{"compound": "copper indium oxide", "space_group": "No. 99", "system": "external pressure of 8 GPa", "method": "hybrid DFT (HSE06)", "computed band-gap energy [eV]": 0.00}
{"compound": "Fe₆CoNi₅", "space_group": "No. 123", "method": "DFT (PBEsol)", "computed band-gap energy [eV]": 0.00}
{"compound": "CaPbHfTiO₆", "space_group": "No. 6", "method": "hybrid DFT (HSE06)", "remark": "doubtful: the cell's symmetry or starting geometry may have kept it from a lower structure", "computed band-gap energy [eV]": 4.27}
{"compound": "wurtzite zinc(II) sulfide", "method": "DFT-LDA", "computed band-gap energy [eV]": 2.12, "expt.": "band gap = 3.91 eV (2H, 2 K, gap at Gamma)"}
{"compound": "SrClI", "space_group": "No. 216", "method": "GW (G0W0 from PBE)", "computed band-gap energy [eV]": 6.32}
{"compound": "CsCl-type MgAu", "system": "external pressure of 8 GPa", "method": "LAK", "computed band-gap energy [eV]": 0.00}
{"compound": "HfZrO4", "space_group": "Pc", "system": "+2% biaxial strain in the (100) plane, other dimensions held", "method": "DFT (PBEsol)", "computed band-gap energy [eV]": 3.65}
{"compound": "ordered Sc₀.₆In₀.₂Al₀.₂N", "space_group": "No. 160", "system": "(0001) plane strained biaxially by +3.6%", "method": "DFT-LDA", "computed band-gap energy [eV]": 0.78}
{"compound": "CdHgPBr", "space_group": "No. 25", "system": "[010] axis strained uniaxially by +0.5%", "method": "HSE06@PBE", "computed band-gap energy [eV]": 1.66}
{"compound": "Ba₂TiSnO₆", "space_group": "No. 25", "system": "(100) plane strained biaxially by +2.4%", "method": "HSE03", "computed band-gap energy [eV]": 2.48}
{"compound": "Li₂SnMoO₆", "space_group": "No. 148", "system": "under biaxial strain of -4.5% in the (0001) plane, other dimensions fixed", "method": "DFT-LDA", "computed band-gap energy [eV]": 2.64}
{"compound": "Au4GeSiSb4", "space_group": "Amm2", "system": "on the lattice of Au4PbSiSb4", "method": "DFT (PBE)", "computed band-gap energy [eV]": 0.00}
{"compound": "PbGeTi₂O₆", "space_group": "No. 107", "method": "DFT (r2SCAN)", "computed band-gap energy [eV]": 2.04}
{"compound": "Pd6GeSi2", "space_group": "P-6", "system": "+2% uniaxial strain along [0001], other dimensions held", "method": "SCAN", "computed band-gap energy [eV]": 0.00}
{"compound": "Fe₉Pt₂Pd", "space_group": "No. 123", "method": "DFT (PBEsol)", "computed band-gap energy [eV]": 0.00}
{"compound": "Al3AsSb2", "space_group": "P3m1", "method": "r2SCAN+rVV10", "computed band-gap energy [eV]": 0.82}